| crystal | space group | functional | shear elastic modulus [GPa] | E [GPa] | transverse contraction ratio | crystal density [g/cm3] | bulk modulus [GPa] | Ranganathan–Ostoja-Starzewski anisotropy index |
|---|---|---|---|---|---|---|---|---|
| NiAuZn2 | P4/mmm | DFT (r2SCAN) | 27.9 | 78.8 | 0.41 | 11.8 | 150 | 23 |
| Fe5Rh | Cmmm | DFT (r2SCAN) | 77.8 | 206 | 0.32 | 8.59 | 191 | 0.62 |
| Ca2Pt3O8 | R-3m | DFT (r2SCAN) | 46.8 | 126 | 0.34 | 7.67 | 130 | 0.84 |
| NaMgScCl6 | P-31c | r2SCAN+rVV10 | 14.2 | 36.4 | 0.28 | 2.38 | 26.6 | 0.54 |